compound & space group & functional & density of electronic states g(E) within roughly 0.4 eV on either side of the Fermi level [states/eV per atom] \\
\hline
ZrMoS$_4$ & Pmma, orthorhombic & LDA & 0.561 \\